| crystal | symmetry | system | method | energy of formation [eV per atom] |
|---|---|---|---|---|
| ordered Mg0.5Zn0.5S | P1 | P1-type ordering | hybrid DFT (HSE06) | -1.23 |
| Pb3Zn3Se5Te | P3m1 | - | DFT (r2SCAN) | -0.57 |
| Pt2Tl3 | P-3m1 | - | PET-OMat-S (machine-learned potential) | -0.03 |
| RbGeCl3 | Pmn21 | - | PET-MAD-S 1.6 (machine-learned potential) | -1.43 |